Calculated properties

Formula	Space group	Method	Result
Rh3RuZr4	P4/mmm	DFT-r2SCAN	N_4d(E_F) of Zr in states/(eV·Zr atom) 0.76; N_4d(E_F) of Ru in states/(eV·Ru atom) 0.47; N_4d(E_F) of Rh in states/(eV·Rh atom) 0.74
CaLa2MgIr	P4/mmm	DFT-r2SCAN	N_3d(E_F) of Ca in states/(eV·Ca atom) 0.43; N_5d(E_F) of La in states/(eV·La atom) 0.70; N_4f(E_F) of La in states/(eV·La atom) 0.062; N_5d(E_F) of Ir in states/(eV·Ir atom) 0.13
In4AuCa5	P4/mmm	DFT-r2SCAN	N_3d(E_F) of Ca in states/(eV·Ca atom) 0.36; N_5d(E_F) of Au in states/(eV·Au atom) 0.043; N_5s(E_F) of In in states/(eV·In atom) 0.046; N_5p(E_F) of In in states/(eV·In atom) 0.47
Zr4PdAl	I422	DFT-r2SCAN	N_4d(E_F) of Zr in states/(eV·Zr atom) 1.24; N_4d(E_F) of Pd in states/(eV·Pd atom) 0.26; N_3p(E_F) of Al in states/(eV·Al atom) 0.35
RuSc6As2	P-62m	DFT-r2SCAN	N_3d(E_F) of Sc in states/(eV·Sc atom) 0.84; N_4d(E_F) of Ru in states/(eV·Ru atom) 0.37; N_4s(E_F) of As in states/(eV·As atom) 0.007; N_4p(E_F) of As in states/(eV·As atom) 0.061
PdGe4	P4/nbm	r2SCAN+rVV10	N_4d(E_F) of Pd in states/(eV·Pd atom) 0.26; N_4s(E_F) of Ge in states/(eV·Ge atom) 0.097; N_4p(E_F) of Ge in states/(eV·Ge atom) 0.32
Sc2VC2	C2/c	DFT-r2SCAN	N_3d(E_F) of Sc in states/(eV·Sc atom) 0.56; N_3d(E_F) of V in states/(eV·V atom) 0.74; N_2p(E_F) of C in states/(eV·C atom) 0.079
GaPdLi	P-3m1	DFT-r2SCAN	N_4d(E_F) of Pd in states/(eV·Pd atom) 0.20; N_4s(E_F) of Ga in states/(eV·Ga atom) 0.090; N_4p(E_F) of Ga in states/(eV·Ga atom) 0.46
AuZn2	I4/mmm	DFT-r2SCAN	N_5d(E_F) of Au in states/(eV·Au atom) 0.043; N_3d(E_F) of Zn in states/(eV·Zn atom) 0.006
AlMn2C	P63/mmc	DFT-r2SCAN	N_3d(E_F) of Mn in states/(eV·Mn atom) 0.54; N_3p(E_F) of Al in states/(eV·Al atom) 0.11; N_2p(E_F) of C in states/(eV·C atom) 0.034
InAg3Mg4	P4/mmm	DFT-r2SCAN	N_4d(E_F) of Ag in states/(eV·Ag atom) 0.028; N_5s(E_F) of In in states/(eV·In atom) 0.071; N_5p(E_F) of In in states/(eV·In atom) 0.53
AgCu3Pd2	P4/mmm	DFT-r2SCAN	N_4d(E_F) of Pd in states/(eV·Pd atom) 0.17; N_3d(E_F) of Cu in states/(eV·Cu atom) 0.10; N_4d(E_F) of Ag in states/(eV·Ag atom) 0.030
Zn3TiSc2	P4/mmm	DFT-r2SCAN	N_3d(E_F) of Sc in states/(eV·Sc atom) 0.92; N_3d(E_F) of Ti in states/(eV·Ti atom) 0.70; N_3d(E_F) of Zn in states/(eV·Zn atom) 0.013
Ta11O2	P1	DFT-r2SCAN	N_5d(E_F) of Ta in states/(eV·Ta atom) 0.63; N_2p(E_F) of O in states/(eV·O atom) 0.064
SrZrSb2	R3m	r2SCAN+rVV10	N_4d(E_F) of Sr in states/(eV·Sr atom) 0.16; N_4d(E_F) of Zr in states/(eV·Zr atom) 0.45; N_5s(E_F) of Sb in states/(eV·Sb atom) 0.002; N_5p(E_F) of Sb in states/(eV·Sb atom) 0.15
ZnIr5Ti6	C2/m	DFT-r2SCAN	N_3d(E_F) of Ti in states/(eV·Ti atom) 0.60; N_5d(E_F) of Ir in states/(eV·Ir atom) 0.15; N_3d(E_F) of Zn in states/(eV·Zn atom) 0.011